* SnGeS3Se (P1, no. 1), Cl_S (site 1 of 3), substitution level 1/18: r2SCAN net spin moment of the cell 1 μB, largest spin moment on one atom 0.159 μB
* TiZrO2 (P321, no. 150): PBEsol density of states within about 0.4 eV of the Fermi level 0.180 states/eV per atom
* (11-20) L11 CoPt surface, 6.8 Å slab: MACE-MPA-0 (machine-learned potential) surface energy 2.05 J/m2
* Ga4In5LaLu2 (Pmm2, no. 25), neutral V_In (site 2 of 5), 24 atoms per supercell: PBEsol density of states within about 0.4 eV of the Fermi level 0.449 states/eV per atom
* (11-20) Ga5PAs4 surface (R3m, no. 160), 4.0 Å slab: PBEsol surface energy 0.57 J/m2
* Cs4Au7Sn2 (R-3m): r2SCAN density of states within about 0.4 eV of the Fermi level 0.257 states/eV per atom
* TaNb3P4 (C2): r2SCAN+rVV10 (remark: doubtful: it includes the strain energy of another functional's geometry) energy of mixing from NbP and TaP in the I41md structure -1.665 meV/atom
* Ga6PAs2Sb3 (Pm): PBEsol lattice constant a 7.167 Å, lattice constant b 4.144 Å, lattice constant c 10.14 Å
* tetragonal zircon BiVO4 (I41/amd): PBEsol formation energy -2.05 eV/atom
* rutile-type CaBr2 (P42/mnm, no. 136), neutral V_Ca, Br-rich limit, 24-atom supercell: PBEsol formation energy 1.92 eV
* Al3Ga2 (C2/m, no. 12): r2SCAN density of states within about 0.2 eV of the Fermi level 0.376 states/eV per atom
* (11-20) AlGaIn2N4 surface (R3m, no. 160), 6.7 Å slab: SCAN (remark: doubtful: it includes the strain energy of another functional's geometry) surface energy 1.52 J/m2
* (11-20) AlBN2 surface (R3m, no. 160), 8.5 Å slab: PBEsol+D3(BJ) (remark: doubtful: it includes the strain energy of another functional's geometry) surface energy 1.79 J/m2
* TaNbMo2O11 (R3m): PBE+D3(BJ) (remark: doubtful) hole mass (harmonic mean over directions) 2.335 m_e
* rock-salt NiO: PBEsol lattice constant a 4.111 Å [experiment: a = 4.18 Å]
* C (R-3m, no. 166), atomically thin sheet, 3 monolayers: optB88-vdW cleavage energy 0.48 J/m2
* (11-20) Ca2P surface (R-3m, no. 166), 18.7 Å slab: PBEsol (remark: doubtful: it includes the strain energy of another functional's geometry) surface energy 0.69 J/m2
* WRuIr2O8 (Pmmm), neutral O vacancy (next to 2 Ir and 1 Ru), 24-atom cell, from the pure elements: PBE formation energy 3.36 eV
* (001) CuCa2O3 surface (Immm, no. 71), 12.0 Å slab: PBEsol mean distance to the nearest neighbour 2.054 Å, distance between the film's outermost nuclei 9.890 Å, shortest distance between two atoms 1.891 Å
* zinc-blende HgSe (F-43m), (110) surface, 13.0 Å film: r2SCAN theoretical smallest direct gap 0.519 eV [experiment: bulk HgSe (F-43m): band gap = 0.0 eV (zero-gap material)]
* As2Te3 (C2/m, no. 12), neutral Te_i, 30 atoms per supercell: r2SCAN+D3(BJ)-ATM theoretical widest gap near the Fermi level 0.420 eV [experiment: undoped As2Te3 (C2/m): band gap = 1.0 eV (298 K)]
* CdZn3MgO5 (Cm, no. 8): PBE+D3(BJ) electron effective mass 0.16 m_e
* (11-20) AlInO3 surface (R3c, no. 161), 10.4 Å slab: PBE mean distance to the nearest neighbour 1.922 Å, distance between the film's outermost nuclei 9.665 Å, shortest distance between two atoms 1.807 Å
* Ca3BN3 (P4/mmm), (110) surface, 10.1 Å film: PBE theoretical smallest direct gap 0.787 eV